We ran DFT-HSE06 on MgAl2SiN4 in Pc and found that its calculated energy gap is 5.42 eV. When CaZnO2 in Pnma is calculated with DFT-HSE06, the calculated energy gap is 3.72 eV. When the (10-13) surface of Zr5N6 in P63/mmc is calculated with DFT-r2SCAN, the surface energy is 1.98 J/m². When U5Ge3 in I4/mcm (no spin) is calculated with DFT-r2SCAN, the enthalpy of formation is -0.12 eV atom⁻¹. In the lab, U5Ge3 (P63/mcm) shows a formation enthalpy of -56.2 kcal/mol (298 K). When A15 V3Pt in Pm-3n is calculated with DFT-r2SCAN, the shear modulus is 113 GPa and the Young's modulus is 288 GPa. We ran DFT-r2SCAN on SrTh3N4(01-15) surface in R-3m and found that its WF is 2.41 eV. We ran DFT-r2SCAN on Mg17Zn12(110) surface in I-43m and found that its WF is 3.70 eV. When MgGaI3 in Pnma is calculated with DFT-r2SCAN, the magnetization M is 0.00 μB per atom.